First-principles data

When C diffusion along the Ir(111)/Ti-terminated TiN(111) coincidence interface (16:13 coincidence cell, rotation angle 13.9°, TiN strained by 0.8% and 0.8%) is calculated with r2SCAN (remark: this method missed its lab check; an idealized interface), the energy of the interstitial C above the most stable state of C there is 0.00 eV.